Calculated properties

Formula & Space group & Case & Method & Remark & Dilatation ΔV/V [%] \\
\hline
Mo3Se4Te2 & P3m1, no. 156 & P = 4 GPa & HSE06+D3 & - & -7.755 \\
TiNb3S4Se4 & P3m1, no. 156 & P = 3 GPa & r2SCAN+D3(BJ) & - & -5.799 \\
Bi8Te3 & R-3m, no. 166 & P = 8 GPa & DFT (r2SCAN) & - & -14.84 \\
Ir8Ni & I4/mmm, no. 139 & P = 10 GPa & DFT (r2SCAN) & - & -2.588 \\
Si5CSn4 & R3m, no. 160 & P = 1.5 GPa & DFT (r2SCAN) & - & -1.913 \\
Fe3GeO4 & I-42m, no. 121 & P = 1.5 GPa & DFT (r2SCAN) & not the ground state & -1.050 \\
Pb2Cd3SeTe4 & I4mm & at 1.5 GPa & DFT (r2SCAN) & - & -2.959 \\
Ni2Pd4Cu3Sn3 & P3m1 & at 6 GPa & DFT (r2SCAN) & - & -3.458 \\